Meep, on r2SCAN run on tetragonal MoSi4W (P4/mmm) finished: wire-grid PER at 365 nm = 50.7 dB, wire-grid transmission for the passed polarisation at 365 nm = 52 %
Meep, on r2SCAN with the gap of HSE06 run on monoclinic AsBiDySbSe6 (P21/m) finished: wire-grid PER at 365 nm = 48.9 dB, wire-grid transmission for the passed polarisation at 365 nm = 60 %
Meep, on r2SCAN with the gap of VASP's r2SCAN run on chalcopyrite GaInSb2, gap: own, wavelength: 365, period: 100, width: 30, height: 150 finished: wire-grid PER at 365 nm = 57.3 dB, wire-grid transmission for the passed polarisation at 365 nm = 58 %
Meep, on r2SCAN run on orthorhombic PtSi2 (Cmce) finished: wire-grid PER at 365 nm = 38.5 dB, wire-grid transmission for the passed polarisation at 365 nm = 64 %
Meep, on r2SCAN run on Cu2MgO4 (I41/a), gap: own, wavelength: 365, period: 100, width: 30, height: 150 finished: wire-grid PER at 365 nm = 20.2 dB, wire-grid transmission for the passed polarisation at 365 nm = 64 %
Meep, on r2SCAN with the gap of HSE06 run on tetragonal Pt2Sn2TaY (I-42d) finished: wire-grid PER at 365 nm = 38.5 dB, wire-grid transmission for the passed polarisation at 365 nm = 64 %
Meep, on r2SCAN run on cubic MgRu2V (Fm-3m) finished: wire-grid PER at 365 nm = 34.7 dB, wire-grid transmission for the passed polarisation at 365 nm = 73 %
Meep, on r2SCAN run on W5NiIr4 (P4/m) finished: wire-grid PER at 365 nm = 41.0 dB, wire-grid transmission for the passed polarisation at 365 nm = 65 %
Meep, on r2SCAN run on Ba2Sb3As (Pm) finished: wire-grid PER at 365 nm = 31.2 dB, wire-grid transmission for the passed polarisation at 365 nm = 65 %
Meep, on r2SCAN run on tetragonal GeNbSi3W (P4mm) finished: wire-grid PER at 365 nm = 56.3 dB, wire-grid transmission for the passed polarisation at 365 nm = 59 %
Meep, on r2SCAN run on Zr6ReOs2 (Cmcm), gap: HSE06, wavelength: 365, period: 100, width: 30, height: 150 finished: wire-grid PER at 365 nm = 39.9 dB, wire-grid transmission for the passed polarisation at 365 nm = 64 %